DFT results

formula, space group, case, theory, remark, result, observed
Rb2O, P-3m1, -, DFT-PBEsol, -, ΔE_f -0.97 eV per atom, Rb2O (Fm-3m): formation enthalpy -339 kJ/mol (298 K)
Ti4CuGaC2, P-6m2, -, DFT-HSE06, -, calculated band gap 0.00 eV, -
Ca₈CdPd₃, P422, -, DFT-r2SCAN, -, mean density of states in a window of roughly ±0.4 eV centred on E_F 0.667 states/eV per atom, -
YVSe₄, I4₁/a, -, PET-OMAD-S (machine-learned potential), -, V/N 24.1 A^3/atom, -
VMoNbC₃, Imm2, -, PET-OMat-S (machine-learned potential), -, Voigt–Reuss–Hill shear modulus 75.80 GPa; E_Hill 209.3 GPa; ν_H 0.380; aggregate compressional wave velocity V_P 7.284 km/s; v_t (polycrystal) 3.201 km/s; θ_D from elastic constants 494.2 K, -
Cu₂InGaTe₄, I4̄, -, GAM, -, ΔE_f -0.20 eV per atom, -
InAl2P3, P3m1, -0.5% biaxial strain in the (0001) plane, revM06, -, calculated minimum vertical band gap 4.135 eV, -
In₃GaAlSb₅, Cm, -, PET-OMat-S+D3(BJ) (machine-learned potential), -, Voigt–Reuss–Hill shear modulus 20.54 GPa; E_Hill 53.42 GPa; ν_H 0.301; Vickers hardness H_V from an empirical formula 3.101 GPa; aggregate compressional wave velocity V_P 3.663 km/s; v_t (polycrystal) 1.956 km/s, -
AsSeCl, P2₁/m, -, HSE06+D3(BJ), -, m_e* 0.50 m_0, -
SrCaLa₂Pd₄As₄, C2/m, -, BEEF-vdW, -, ΔE_f -1.10 eV per atom, -
SrHg₂Al₂, I4/mmm, -, DFT-r2SCAN, -, V/N 23.4 A^3/atom, -
NiIr₃Co₄, C222, -, DFT (LDA), doubtful: it includes the strain energy of another functional's geometry, alloy formation enthalpy from the I41/amd parent compounds IrCo and NiCo 34.26 meV atom⁻¹, -
Cs₂NaAsBr₂Cl₄, I4/mmm, -, DFT-PBEsol, -, average ε_∞ 3.568; static refractive index n(0) averaged over directions 1.889; optical birefringence (extraordinary minus ordinary) 0.080, -
InGaSTe, P-3m1, -1% biaxial strain in the (0001) plane, r2SCAN+D3(BJ), -, strain perpendicular to the (0001) plane 0.679 %, -
Al₄Ga, I4/m, -, TPSS, -, V/N 16.4 A^3/atom, -
Sc₂ZnO₄, R3m, -, r2SCAN+D3(BJ)-ATM, -, m_e* 0.80 m_0, -
CoSnPb, Ima2, -, HISS, -, mean density of states in a window of roughly ±0.4 eV centred on E_F 0.359 states/eV per atom; highest Γ-point phonon frequency of the simulation cell 199.1 cm^-1, -
VNi₂Si₂, P4/mbm, -, DFT-r2SCAN, -, mass density 6.489 g cm⁻³; average distance from each atom to its closest neighbor 2.364 angstrom; cell parameter a 6.686 angstrom; unit cell dimension c 2.570 angstrom; mean distance d_avg of the 14 nearest atoms from the V site 2.735 angstrom, -
CdZn₄SSe₄, I4̄m2, -, DFT-PBEsol, -, elastic stiffness c13 53.85 GPa; elastic stiffness c33 87.50 GPa; elastic stiffness c44 34.60 GPa; ν_H 0.323; aggregate compressional wave velocity V_P 4.332 km/s; v_t (polycrystal) 2.215 km/s, -
Cd₃Zn₃SeTe₅, P3m1, -, GLLB-SC, -, m_e* 0.10 m_0, -
CrCu₃TeSe₃, R3m, -, DFT-HSE06, -, ΔE_f -0.28 eV per atom, -
BaFe₂C₂, I4/mmm, +1.5% biaxial strain in the (001) plane, DFT-HSE06, -, calculated band gap 0.00 eV, -
Zr₄Ta₄ZnAu₃, I4mm, -, MACE-MPA-0 (machine-learned potential), -, lowest Γ-point phonon frequency excluding acoustic modes (imaginary reported as negative) 47.61 cm^-1, -
Pt₂SSe₂Te, P3m1, -, r2SCAN+rVV10, -, lowest Γ-point phonon frequency excluding acoustic modes (imaginary reported as negative) 31.98 cm^-1, -